Simulation summary

crystal & symmetry & system & functional & work function [eV] \\
\hline
BeGdGe & P6$_3$/mmc & (11$\bar{2}$4) face & r²SCAN & 3.67 \\
Pt$_8$Re & I4/mmm & (100) face & r²SCAN & 5.37 \\